{"compound": "reaction MoCp(CO)2(NO)* + H* → Mo(CO)2(NO)* + CpH* on Mo(110)", "method": "RPBE//rev-vdW-DF2", "remark": "only an estimate, as no saddle converged", "E_a relative to separately adsorbed reactants [eV]": 4.09}
{"compound": "non-crystalline Si3N4 with 4.3 surface NH2 and 4.3 surface NH per square nanometer", "system": "reaction N-H* + Ru(EtCp)(NC4H4) → N-Ru(NC4H4)* + EtCpH (Ru(EtCp)(NC4H4) = (ethylcyclopentadienyl)(pyrrolyl)ruthenium), supercell area of 1.16 nm²", "method": "r2SCAN+rVV10", "remark": "not checked against measurements; its edge-sharing tetrahedra may be unusually reactive; one patch of a glass that a learned potential made; the slab has a lower form", "ΔE_r for forming the adsorbed products from the non-interacting reactants [eV]": 0.87}
{"compound": "Ir(CO)3* dissociation into Ir(CO)2* and CO* on the Al/Ir-terminated IrAl(110) surface", "method": "optB88-vdW//rev-vdW-DF2", "remark": "this method puts whole depositions too far uphill", "reaction energy with each species adsorbed separately [eV]": -0.56}
{"compound": "SiO2 on Si(111) (model 2)", "system": "Si dangling bond (backed by three Si, a centre of the Pb family) near the interface, 1.1 Å into the Si from interface 2", "method": "HSE06", "remark": "one site in one model", "net spin magnetic moment in charge state -1 [μB]": 0.00, "shortest bond distance from the Si atom, to a neighboring Si, charge state -1 [Å]": 2.36, "atomic charge of Si in the intrinsic atomic orbital basis, charge state -1 [e]": -0.29}
{"compound": "am-InGaZnO4", "system": "Zn atom (bonded to 4 O; 3.83 Å from the defect) at an O vacancy (charge +2; the missing O was bonded to 2 In and 1 Ga; nearest metals Ga at 2.4 Å, In at 2.5 Å, In at 2.5 Å, Ga at 3.0 Å and Zn at 3.1 Å)", "method": "r2SCAN", "remark": "not checked against measurements; a learned potential made the glass; without the cell's charged background, about 0.2 eV higher per unit of positive charge; with the core hole its sign may differ", "initial-state contribution to the Zn 1s binding energy shift from the average over Zn atoms in the defect-free film [eV]": -0.32, "initial-state ΔBE(Zn 1s) vs. the same atom without the defect [eV]": 0.18}
{"compound": "gas-phase dissociation B(NHMe)3 → B(NHMe)2 + NHMe", "method": "r2SCAN-D4//ωB97X-D3(BJ)", "remark": "not checked against measurements", "ΔE_diss(0 K) [eV]": 4.68}
{"compound": "the gas-phase dissociative electron attachment e⁻ + Mo(cod)(CO)2 → Mo(cod)(CO)⁻ + CO", "system": "cod: 1,5-cyclooctadiene", "method": "B2GP-PLYP-D3(BJ)//ωB97X-D3(BJ)", "remark": "not checked against measurements; spin-contaminated", "thermodynamic threshold (T = 0 K) [eV]": 1.33}
{"compound": "gas-phase dissociation IrCp(CO)(py)⁺ → Ir(CO)(py) + Cp⁺", "system": "py: pyridine", "method": "ωB97M-V//ωB97X-D3(BJ)", "remark": "not checked against measurements", "fragmentation energy at 0 K [eV]": 5.56}
{"compound": "formation of TeH(GeH3) and GeH2Cl(OH) from HCl and Te(GeH3)(GeH2OH) in aqueous solution", "system": "1 M undissociated species in pure water, implicit solvent only", "method": "ωB97M-V/SMD//B3LYP-D4", "remark": "checked against only a few measurements", "Gibbs free energy change for the reaction at 25 °C [kJ/mol]": -23.4, "Δ_rE (electronic) [kJ/mol]": -13.2}
{"compound": "H-covered Si(111) with one adatom bound to each topmost Si", "system": "etch step (*Si)GeF3 + H2O(g) → *SiH + GeF3(OH)(g) (H2O breaking the last Ge-Si back bond), in-plane cell area of 1.15 nm²", "method": "r2SCAN+rVV10", "remark": "this method missed its lab check on barriers", "barrier height ΔE‡ above the adsorbed pre-reaction complex [eV]": 2.22, "transition-state energy relative to the separated reactants [eV]": 1.86, "activation energy of the reverse reaction starting from the adsorbed products [eV]": 1.61, "overall barrier height (greatest energy of any state above any preceding one, desorption steps included) [eV]": 2.22}
{"compound": "bare RuAl(110) surface", "system": "Ta atom (in Cl4Ta; bonded to 4 Cl, and to 2 Ru and 2 Al of the surface) of reacted TaCl5 (split into Cl4Ta (on Al and Ru) and Cl (on Al and Ru)), surface concentration Γ = 1.00 nm⁻²", "method": "r2SCAN on r2SCAN+rVV10 geometries", "remark": "other products may be lower", "net Bader charge of the tantalum atom in the ground state [e]": 1.88, "Bader charge on core-ionised Ta, counting the hole's positive charge [e]": 1.36, "increase in the adsorbate's Bader electron population with the core hole (an overestimate of the charge transfer)": 1.28}
{"compound": "N2 adsorbed on Rh(111) precovered with 4.0 NH per nm²", "system": "1.01 nm² cell", "method": "RPBE//rev-vdW-DF2", "remark": "the same calculation in rev-vdW-DF2 missed its lab check on clean surfaces", "E_ad (negative = bound) [eV]": -0.09, "change in adsorption energy relative to the clean surface (positive = weaker binding) [eV]": 0.12}
{"compound": "a 2-atom Ta cluster on bare WC(0001), ending in W", "system": "lowest form found, unreacted with the surface", "method": "RPBE", "remark": "the same calculation in r2SCAN+rVV10 missed its lab check", "energy gain per atom on clustering of isolated adatoms (positive if clustering is favorable) [eV]": 0.34, "dissociation energy for loss of one atom as an isolated adatom [eV]": 0.67, "E_f/atom, referenced to the bulk metal [eV]": 1.30, "E_bind per atom, free-atom reference (positive = stable) [eV]": 6.17}
{"compound": "wurtzite GaN with Mg on 16.7% of the cation sites and Hf on 16.7% of the cation sites", "system": "(0001) film at -2% biaxial strain, one quasi-random Ga32Mg8Hf8N48 cell", "method": "r2SCAN", "remark": "not checked against measurements", "a lattice parameter [Å]": 3.219, "cell length c [Å]": 5.310}
{"compound": "4H-SiC", "space_group": "P63mc", "system": "boron-fluorine pair (B_C–F_i), 4H polytype, charge +1, spin 1/2, on the quasi-cubic site of C, about Cs symmetry, nucleus: Si with 3 C at 1.84 to 1.87 Å and 1 B at 2.08 Å, 2.08 Å from the atom with the most spin", "method": "HSE06", "Voronoi atomic spin population ρ [electrons]": 0.151, "integrated s spin density inside the atomic PAW sphere [electrons]": 0.005, "PAW-sphere p spin population of the atom [electrons]": 0.082, "integrated d spin density inside the atomic PAW sphere [electrons]": 0.020}
{"compound": "amorphous Al2O3 with 7.2 OH per nm², carrying the product of MoF6 → MoF5* + F* (with one of the surface's O pulled off it and onto the Mo in the product's settled form, so that the unit has no bond to the surface)", "system": "reaction MoOF5* + H2 → MoHF5(OH)*, surface cell area 1.11 nm², p = 10 Pa", "method": "transition-state theory on HSE06-D3(BJ)//r2SCAN+rVV10", "remark": "not checked against measurements; one patch of a glass that a learned potential made; the precursor's own reaction is doubtful; the slab has a lower form; with estimated vibrations", "log10 of the surface reaction rate constant relative to the adsorbed state, k in s⁻¹, T = 250 °C": -12.2}